Task: estimate the ωB97M-V//ωB97X-D3(BJ) result for the gas-phase dissociative ionization e⁻ + Zr(iPr)Cl3 → Zr(iPr)Cl2 + Cl⁺ + 2 e⁻ (remark: not checked against measurements).
Answer: thermochemical threshold energy at 0 K 18.02 eV

Task: estimate the CCSD(T)//ωB97X-D3(BJ) result for the polar dissociation of an isolated CH₃CHFCH₃ molecule by electron impact to isomerized CH₃CHFCH₂⁺ and H⁻ (parent molecule: 2-fluoropropane) (remark: not checked against measurements).
Answer: thermochemical threshold energy at 0 K 10.58 eV

Task: estimate the B2GP-PLYP-D3(BJ)//ωB97X-D3(BJ) result for the CF₃⁺ + P(CF₃) + 2e⁻ fragmentation channel of gas-phase P(CF₃)₂ under electron impact (remark: not checked against measurements).
Answer: thermochemical threshold energy at 0 K 11.73 eV

Q: What does CCSD(T)//ωB97X-D3(BJ) give for the gas-phase dissociative ionization e⁻ + AlCpH → AlH + Cp⁺ + 2 e⁻ (remark: not checked against measurements)?
A: The thermochemical threshold energy at 0 K is 10.47 eV.

Task: estimate the CCSD(T)//ωB97X-D3(BJ) result for the loss of Cl⁻ from RhCl₃ on gas-phase electron attachment to leave neutral RhCl₂ (remark: not checked against measurements; a ground state's spin is unsure).
Answer: thermochemical threshold energy at 0 K -1.46 eV

Task: estimate the CCSD(T)//ωB97X-D3(BJ) result for the gas-phase dissociative electron attachment e⁻ + InH3(PMe3) → InH3⁻ + PMe3 (remark: not checked against measurements).
Answer: thermochemical threshold energy at 0 K 0.31 eV

Q: What does B2GP-PLYP-D3(BJ)//ωB97X-D3(BJ) give for the gas-phase dissociative ionization e⁻ + Ge(tBu)Cl3 → Ge(tBu)Cl2 + Cl⁺ + 2 e⁻ (remark: not checked against measurements)?
A: The thermochemical threshold energy at 0 K is 16.88 eV.

Q: What does B2GP-PLYP-D3(BJ)//ωB97X-D3(BJ) give for SnHI₂⁻ formation by electron attachment to gas-phase SnHI₃ with loss of a neutral iodine atom (remark: not checked against measurements)?
A: The thermochemical threshold energy at 0 K is -0.81 eV.